optB88-vdW//rev-vdW-DF2 predicts that a Cp adlayer on Al-terminated NiAl(100) (1.49 nm² cell) (remark: not checked against measurements; a forced packing, past saturation) has a mean formation energy per adsorbate (5.4 per nm², against CH4(g) and H2(g)) of 5.19 eV.
r²SCAN+rVV10//rev-vdW-DF2 gives an adlayer of MeCp on Si-terminated HfSi(210) (axes b < c < a) (2.14 nm² cell) (remark: not checked against measurements; a forced packing, past saturation) a mean formation energy per adsorbate (4.2 per nm², against CH4(g) and H2(g)) of 6.78 eV.
RPBE//rev-vdW-DF2 gives NH/θ-CuAl₂(101) (Al/Cu-terminated) (1.41 nm² cell) (remark: not checked against measurements) a mean formation energy per adsorbate (0.7 per nm², against NH3(g) and H2(g)) of -0.29 eV, a mean formation energy per adsorbate (4.3 per nm², against NH3(g) and H2(g)) of -0.40 eV, a mean formation energy per adsorbate (6.4 per nm², against NH3(g) and H2(g)) of -0.30 eV and a mean formation energy per adsorbate (8.5 per nm², against NH3(g) and H2(g)) of -0.25 eV.
optB88-vdW//rev-vdW-DF2 predicts that atomic chlorine adsorbed as a layer on Rh(100) (1.16 nm² cell) (remark: lies above a mixture of thinner and denser layers in rev-vdW-DF2) has a mean formation energy per adsorbate (11.2 per nm², against Cl2(g)) of -1.51 eV.